PBEsol run on Sc₂P in P4/nmm finished: cell volume per atom = 18 Å³/atom